Task: estimate the r²SCAN result for L12 Ir$_{3}$U.
Answer: unscreened Drude ħω_p 4.57 eV, energy of the lowest plasmon mode 14.85 eV, solar absorptivity of the opaque material 41 %, visible light transmission (VLT) through a 10 nm film 16 % and ⟨ε$_{2}$^inter⟩ (800–2500 nm) 44

Task: estimate the r²SCAN result for orthorhombic LaYS$_{3}$ (lanthanum yttrium sulfide) in Pnma.
Answer: elastic stiffness constant C$_{44}$ 42.5 GPa, elastic stiffness constant C$_{55}$ 40.6 GPa and elastic stiffness constant C$_{66}$ 51.1 GPa

Task: estimate the r²SCAN result for hexagonal ZnYGe in P6$_{3}$/mmc.
Answer: distance between the nearest zinc and germanium atoms 2.39 Å and distance between the nearest yttrium and germanium atoms 3.14 Å

Q: What does r²SCAN give for La2Ni3P4 in P-4m2?
A: The lanthanum electric field gradient (V$_{zz}$) is -1.87 ×10²¹ V/m², the EFG asymmetry parameter η at the La site is 0.28, the size of the La NMR quadrupolar coupling C$_{Q}$ is 9.30 MHz and the highest-frequency La NQR line is 1.98 MHz.

Q: What does r²SCAN give for orthorhombic Sc$_{2}$S$_{3}$ (scandium(III) sulfide) in Pnma?
A: The effective mass of electrons is 1.20 mₑ.

Task: estimate the r²SCAN result for CaSc3Se4 in Cmmm.
Answer: 450 nm reflectance 11 %, 550 nm reflectance 6 %, 633 nm reflectance 39 % and 650 nm reflectance 44 %

Q: What does r²SCAN give for monoclinic Hf$_{3}$O$_{3}$N$_{2}$ in Cm?
A: The computed energy band gap is 3.69 eV.

Task: estimate the r2SCAN+rVV10 result for BaAc2I8 in C2/m.
Answer: distance between the nearest actinium and iodine atoms 3.31 Å and distance between the nearest barium and iodine atoms 3.38 Å

Task: estimate the r²SCAN result for triclinic GaCsH$_{3}$ in P$\bar{1}$.
Answer: effective mass of electrons 0.49 mₑ

Task: estimate the r²SCAN result for orthorhombic Ga$_{9}$Ni$_{4}$Ti$_{11}$ in Cmmm.
Answer: cell volume per atom 14.8 Å³ per atom

Task: estimate the r2SCAN shifted to the HSE06 gap result for monoclinic ZnCd$_{2}$PbF$_{8}$ in P2/m.
Answer: direct-transition absorption onset at α = 1 × 10⁴ cm⁻¹ 5.27 eV, computed optical absorption onset relative to E$_{g}$ 0.35 eV, direct-transition absorption onset at α = 10 × 10⁴ cm⁻¹ 5.47 eV, direct contribution to the absorption coefficient at 589 nm 0.00 per μm and photovoltaic efficiency limit of a 0.5 μm film from direct optical transitions 0.0 %

Task: estimate the r²SCAN result for tetragonal InFe$_{2}$Hf$_{3}$ in P4/mmm.
Answer: enthalpy of formation -0.17 eV per atom

Q: What does r²SCAN give for rhombohedral Sn$_{2}$Pd$_{3}$Mg$_{2}$ in R3m?
A: The DOS at E$_{F}$ with SOC is 0.37 per eV per atom.

Q: What does r2SCAN shifted to the HSE06 gap give for rhombohedral K$_{2}$Pb(OH)$_{6}$ (potassium hexahydroxoplumbate(IV)) in R$\bar{3}$?
A: The long-wavelength limit of the optical refractive index n$_{∞}$ is 1.70, the ε$_{inf}$ is 2.88, the refractive index at 589 nm is 1.73, the long-wavelength birefringence is 0.001, the refractive-index anisotropy at 589 nm is 0.002 and the reciprocal dispersive power is 30.

Q: What does r2SCAN+rVV10 shifted to the HSE06 gap give for trigonal CdLaRbCl$_{6}$ in P$\bar{3}$1c?
A: The direct-transition absorption onset at α = 1 × 10⁴ cm⁻¹ is 5.80 eV, the computed optical absorption onset relative to E$_{g}$ is 0.07 eV, the direct-transition absorption onset at α = 10 × 10⁴ cm⁻¹ is 6.09 eV, the direct contribution to the absorption coefficient at 589 nm is 0.00 per μm and the photovoltaic efficiency limit of a 0.5 μm film from direct optical transitions is 0.0 %.

Task: estimate the r²SCAN result for PbN2I2 in C2/m.
Answer: r2SCAN band gap before spin-orbit correction 2.98 eV

Task: estimate the r²SCAN result for Hf7Co2Bi2 in Imm2.
Answer: average atomic basin volume of hafnium from Bader analysis 17.9 Å3, average atomic basin volume of cobalt from Bader analysis 21.4 Å3 and average atomic basin volume of bismuth from Bader analysis 31.2 Å3

Task: estimate the r²SCAN result for trigonal Ag$_{3}$Co(CN)$_{6}$ (silver hexacyanocobaltate) in P$\bar{3}$1m.
Answer: average atomic basin volume of silver from Bader analysis 23.2 Å3, average atomic basin volume of cobalt from Bader analysis 7.7 Å3, average atomic basin volume of carbon from Bader analysis 10.5 Å3 and average atomic basin volume of nitrogen from Bader analysis 20.7 Å3

Q: What does r²SCAN give for rhombohedral PtSrSi$_{2}$ in R$\bar{3}$m?
A: The 450 nm reflectance is 30 %, the 550 nm reflectance is 39 %, the 633 nm reflectance is 41 % and the 650 nm reflectance is 43 %.

Q: What does HSE06 give for monoclinic Al$_{5}$AgTe$_{8}$ in C2?
A: The computed minimum vertical gap between the valence and conduction bands is 1.54 eV, the computed electronic band gap E$_{g}$ with SOC included is 1.37 eV and the computed direct band gap with SOC is 1.37 eV.

Task: estimate the r2SCAN+rVV10 result for monoclinic PaTl$_{3}$Br$_{7}$ in Cm.
Answer: net magnetic moment μ 0.09 Bohr magnetons per atom

Task: estimate the r²SCAN result for Pd4AuIn3 in P4/mmm.
Answer: ε$_{1}$ at 633 nm -6.3 and optical dielectric constant (imaginary part, 633 nm) 5.8

Q: What does r2SCAN shifted to the HSE06 gap give for olivine CdLiPO$_{4}$?
A: The refractive index along the a axis at 589 nm is 1.70, the index of refraction for b-polarized light (589 nm) is 1.69 and the refractive index along the c axis at 589 nm is 1.69.

Q: What does r²SCAN give for rhombohedral RhGdSr$_{3}$O$_{6}$ in R$\bar{3}$c?
A: The m*$_{DOS}$ (electrons) is 12 mₑ, the effective conduction band density of states (300 K) is 1.1e+21 cm^-3, the gap to the next-higher conduction band in the same spin channel is 0.00 eV, the energy distance to the bottom of the conduction band of opposite spin is 0.01 eV, the valence-band hole effective mass is 3.4 mₑ and the m$_{dh}$* is 3.0 mₑ.

Task: estimate the r²SCAN result for tetragonal Ga$_{6}$PdBa in P4/mmm.
Answer: elastic stiffness constant C$_{11}$ 117 GPa, elastic stiffness constant C$_{12}$ 30.9 GPa, elastic stiffness constant C$_{13}$ 48.5 GPa, elastic stiffness constant C$_{33}$ 128 GPa, elastic stiffness constant C$_{44}$ 31.5 GPa and elastic stiffness constant C$_{66}$ 29.5 GPa

Q: What does r²SCAN give for HfNb3C4 in Pm-3m?
A: The orbital-resolved DOS at E$_{F}$ for Hf 5d (eV⁻¹ per Hf atom) is 0.22, the orbital-resolved DOS at E$_{F}$ for Nb 4d (eV⁻¹ per Nb atom) is 0.52 and the orbital-resolved DOS at E$_{F}$ for C 2p (eV⁻¹ per C atom) is 0.16.

Task: estimate the r²SCAN result for glaserite-type K3Na(SeO4)2 in P-3m1.
Answer: elastic stiffness constant C$_{11}$ 63.6 GPa, elastic stiffness constant C$_{12}$ 22.5 GPa, elastic stiffness constant C$_{13}$ 13.3 GPa, elastic stiffness constant C$_{33}$ 82.7 GPa, elastic stiffness constant C$_{44}$ 16.8 GPa and elastic stiffness constant C$_{14}$ -2.0 GPa

Q: What does r²SCAN give for tetragonal SnAu$_{6}$Mn in P4/mmm?
A: The cell volume per atom is 18.1 Å³ per atom.

Task: estimate the r2SCAN+rVV10 result for C8H22N8NiO10 in P-1.
Answer: hole mass 5° off [1$\bar{1}$0] 45 mₑ

Q: What does r2SCAN+rVV10 give for orthorhombic ZnY$_{6}$Se$_{4}$ in Cmcm?
A: The average QTAIM charge of Y is 1.50 e, the average QTAIM charge of Zn is -2.31 e and the average QTAIM charge of Se is -1.67 e.

Q: What does r2SCAN+rVV10 give for Sr3AlO in Pm-3m?
A: The average QTAIM charge of Sr is 1.29 e, the average QTAIM charge of Al is -2.30 e and the average QTAIM charge of O is -1.56 e.

Task: estimate the r2SCAN+rVV10 result for monoclinic La$_{5}$Se$_{5}$S in C2/m.
Answer: average atomic basin volume of lanthanum from Bader analysis 22.9 Å3, average atomic basin volume of selenium from Bader analysis 36.5 Å3 and average atomic basin volume of sulfur from Bader analysis 29.4 Å3